{"compound": "TiMo6Co", "space_group": "C2/m", "system": "neutral Ti_Mo defect (next to 2 Co, 10 Mo and 2 Ti), 24-atom supercell, elemental reference states", "method": "r2SCAN+rVV10", "remark": "doubtful: it includes the strain energy of another functional's geometry", "defect formation energy [eV]": -0.51}
{"compound": "Ag2MnAlS4", "space_group": "C2", "method": "HSE06", "maximum local spin moment [μ_B]": 4.292}
{"compound": "Ag2CdGeTe4", "space_group": "I-42m", "system": "Sb_Ge defect, sublattice concentration 1/4", "method": "r2SCAN", "lattice parameter a [Å]": 6.403, "unit cell dimension c [Å]": 12.83, "mean distance between the dopant and its 4 nearest neighbours [Å]": 2.866, "change in average atomic volume [%]": 1.895}
{"compound": "Ta3Ir", "space_group": "Pm-3n", "system": "Pt_Ir defect, sublattice concentration 1/8", "method": "rVV10", "DOS near EF (about ±0.4 eV) [states/eV per atom]": 0.629}
{"compound": "Sn5Si7", "space_group": "Pmm2", "system": "Co_Si defect (site 3 of 7), sublattice concentration 1/14", "method": "r2SCAN", "remark": "doubtful", "total spin moment per cell [μ_B]": 0.375, "maximum local spin moment [μ_B]": 0.649}
{"compound": "La6As3TeSe2", "space_group": "P-1", "system": "Cl substituting for Se, 1 in 6", "method": "HSE06", "DOS near EF (about ±0.4 eV) [states/eV per atom]": 0.349}
{"compound": "CaTiSb2", "space_group": "R-3m", "system": "Hf substituting for Ti, 14.3% Hf", "method": "HSE06", "DOS near EF (about ±0.4 eV) [states/eV per atom]": 0.248}
{"compound": "MgCdTe2", "space_group": "Pmn21", "system": "neutral Mg-on-Cd antisite, 32-atom cell", "method": "r2SCAN", "average outward displacement of the defect's nearest neighbors [Å]": -0.038, "largest displacement of a host atom [Å]": 0.043}
{"compound": "La3Ir", "system": "film with its surfaces parallel to the (100) planes, thickness of about 11 Å, with substitution of the outermost La by Pr", "method": "PBEsol", "calculated bandgap energy [eV]": 0.00}
{"compound": "Rb2HgGeSe4", "space_group": "I-42m", "system": "(001) surface, 10.4 Å thick film", "method": "PBEsol", "work function φ [eV]": 5.21}
{"compound": "BaGaGeH", "space_group": "P3m1", "system": "(11-20) surface, 4.3 Å thick film", "method": "r2SCAN", "E_vac − E_CBM [eV]": 2.86}
{"compound": "TaRuRhGe", "system": "film with its surfaces parallel to the (100) planes, thickness of about 8 Å, with substitution of the outermost Rh by Ir", "method": "PBEsol", "work function φ [eV]": 4.74}
{"compound": "BaRh2B2", "space_group": "I4/mmm", "system": "neutral H interstitial, 25-atom cell", "method": "r2SCAN", "DOS near EF (about ±0.4 eV) [states/eV per atom]": 0.282}
{"compound": "Pd5Au7", "space_group": "C2/m", "system": "(100) surface, 19.3 Å thick film", "method": "mBEEF", "remark": "doubtful: it includes the strain energy of another functional's geometry", "surface energy [J/m²]": 1.17}
{"compound": "chalcopyrite MgGeP2", "lab value": "MgGeP2 (sphalerite, F-43m): band gap = 2.0 eV", "method": "revPBE0", "calculated max. energy gap near EF [eV]": 2.824, "calculated energy of the lowest unoccupied state relative to the highest occupied state [eV]": 2.824}
{"compound": "SrZn2AlSi", "space_group": "I4mm", "system": "(100) surface, 8.5 Å film", "method": "HSE06", "calculated bandgap energy [eV]": 0.00}
{"compound": "Ru3NiAl4", "space_group": "Pmmm", "system": "Co_Ni defect, dopant: Co, 25%", "method": "HSE06", "DOS near EF (about ±0.4 eV) [states/eV per atom]": 0.347}
{"compound": "Ni3GaTe2", "space_group": "P63/mmc", "system": "free-standing 2D crystal, 2L", "method": "PBEsol+DMFT", "calculated bandgap energy [eV]": 0.00}
{"compound": "Cs2KInCl6", "space_group": "Fm-3m", "system": "(110) surface, 11.5 Å thick film", "method": "HSE06", "calculated minimum direct band gap [eV]": 4.836}
{"compound": "BaZn2AsSb", "space_group": "P4/nmm", "system": "(100) surface, 4.8 Å thick film", "method": "PET-OMAD-S (machine-learned potential)", "surface energy [J/m²]": 0.47}
{"compound": "TiWCN", "space_group": "P3", "system": "Nb substituting for Ti (site 3 of 3), 1 in 9", "method": "r2SCAN", "ΔE_sub [eV]": 0.19}
{"compound": "Co2Ag2Cu", "space_group": "R3m", "system": "(11-20) surface, 5.3 Å thick film", "method": "SevenNet-l3i5 (machine-learned potential)", "surface energy [J/m²]": 1.29}
{"compound": "HfTa3N6", "space_group": "P21/m", "system": "neutral V_N defect (site 5 of 6), 40-atom supercell, elemental reference states", "method": "r2SCAN", "defect formation energy [eV]": 2.94}
{"compound": "rock-salt CrN", "space_group": "Fm-3m", "method": "PBEsol", "remark": "not the ground state", "DOS near EF (about ±0.4 eV) [states/eV per atom]": 1.009, "spin polarization near the Fermi level [%]": 48.98}
{"compound": "Mn5Si", "space_group": "P4/mmm", "system": "(110) surface, 5.8 Å film", "method": "PBEsol", "remark": "doubtful", "DOS near EF (about ±0.2 eV) [states/eV per atom]": 1.107, "spin polarization near the Fermi level [%]": 22.84, "maximum local spin moment [μ_B]": 3.550}
{"compound": "Zr2PdGa", "space_group": "P4/mmm", "method": "r2SCAN+SOC", "E_f [eV atom⁻¹]": -0.61}
{"compound": "InGaSTe", "system": "neutral Te_S defect in a sheet, periodic cell with 36 atoms", "method": "PBEsol", "remark": "doubtful", "E_vac − E_CBM [eV]": 4.27}
{"compound": "Co4PtNi8", "space_group": "C2/m", "system": "(100) surface, 3.9 Å thick film", "method": "HSE12s", "remark": "doubtful: the cells may be in different spin or electronic states, so their differences needn't come from the stated change", "work function φ [eV]": 3.72}
{"compound": "Y3AgIn5", "space_group": "P31m", "system": "neutral V_In defect (9-fold site), periodic cell with 27 atoms", "method": "vdW-DF", "DOS near EF (about ±0.4 eV) [states/eV per atom]": 0.488}
{"compound": "YAg2Al2", "space_group": "P4/nmm", "method": "HSE06", "calculated bandgap energy [eV]": 0.00}
{"compound": "chalcopyrite CuAlSe2", "system": "Nb_Cu defect, sublattice concentration 1/10", "method": "TM", "total spin moment per cell [μ_B]": 3.927, "maximum local spin moment [μ_B]": 2.094}
{"compound": "TiRuAl5", "space_group": "P4/mmm", "system": "Au_Ru defect, sublattice concentration 1/4", "method": "WC", "DOS near EF (about ±0.4 eV) [states/eV per atom]": 0.438}